Computed values

| compound | space group | theory | cell volume per atom [Å³/atom] |
|---|---|---|---|
| CoNi3B2 | Fmm2 | PBEsol | 8 |